TiTaVC3 in P3m1 | DFT (r2SCAN) | volume: 10.1 Å³/atom
KTaMoO6 in P3, #143 | DFT (r2SCAN) | density: 4.88 g/cm³ | energy above competing phases: 70 meV/atom | cohesive energy: 6.01 eV/atom
CaTiTaVCo2RuSb4 in R3m | DFT (r2SCAN) | density: 7.80 g/cm³ | energy above competing phases: 31 meV/atom | cohesive energy: 4.66 eV/atom
V2WRe in P4/mmm, #123 | DFT (r2SCAN) | net moment: 0.00 μB/atom
Mg5ZnGa2 (1 0 1) surface in I4/mcm, #140 | DFT (r2SCAN) | surface energy: 0.70 J/m2
Y3GaTe6 in Cmc21, #36 | first-order quasi-harmonic phonons in HSE06 (with r²SCAN's k-mesh correction) | volume at 300 K with vibrations by HSE06: 32.80 Å³ per atom | share of the positive part of the expansion at 300 K that modes with a negative Grüneisen parameter cancel, by HSE06: 0.00 %
hafnium pyrophosphate in P212121, #19 | DFT (r2SCAN) | energy of formation: -2.87 eV/atom
Hf3Ti2NbN6 in Cm, #8 | DFT (r2SCAN) | energy of formation: -1.78 eV/atom